formula & space group & functional & result & observed \\
\hline
Na5IO6 & C2/m, monoclinic & r2SCAN meta-GGA & computed direct band gap 3.01 eV & - \\
B2AsP & I-42d, tetragonal & HSE06 hybrid DFT & computed direct band gap 2.05 eV & - \\
AgTaO3 & R-3c & HSE06 hybrid DFT & computed direct band gap 3.51 eV & - \\
Ba2LaF7 & P6_3/mmc, hexagonal & HSE06 hybrid DFT & computed direct band gap 8.22 eV & - \\
TiSi2O6 & I-42d, tetragonal & r2SCAN meta-GGA & computed direct band gap 4.94 eV & - \\
ordered Rb0.5K0.5FeO2 & I-4, tetragonal & r2SCAN meta-GGA & computed direct band gap 2.67 eV & - \\
K2LiGaAs2 & Ibam, orthorhombic & HSE06 hybrid DFT & computed direct band gap 1.86 eV & - \\
Pb2MgTeO6 & R3, rhombohedral & r2SCANh & computed direct band gap 4.41 eV; mass per unit volume 8.65 g/cc; formation energy ΔEcp relative to the most competing phases 4 meV atom⁻¹ & - \\
Mn(OH)Cl & P6_3mc, hexagonal & r2SCAN+U & computed direct band gap 3.60 eV & - \\
Li4Zr2Br9Cl3 & P1 & HSE06 hybrid DFT & computed direct band gap 3.96 eV & - \\
LiLaSiO4 & P21/c & HSE06 hybrid DFT & computed direct band gap 6.76 eV & - \\
YScS3 & Pnma, orthorhombic & HSE06 hybrid DFT & computed direct band gap 2.95 eV; mass per unit volume 3.60 g/cc; formation energy ΔEcp relative to the most competing phases 22 meV atom⁻¹ & YScS3 (orthorhombic, Pna21): density = 3.63 g/cm³ (single crystal, X-ray density) \\
CsGaO2 & I-42d, tetragonal & HSE06 hybrid DFT & computed direct band gap 4.95 eV & - \\
LiSrBi & Pnma, orthorhombic & HSE06 hybrid DFT & computed direct band gap 1.07 eV; mass per unit volume 5.82 g/cc; formation energy ΔEcp relative to the most competing phases -88 meV atom⁻¹ & - \\
Ag3TeI & R3 & HSE06 hybrid DFT & computed direct band gap 1.69 eV & - \\
NbPtIn & F-43m, cubic & HSE06 hybrid DFT & computed direct band gap 1.02 eV & - \\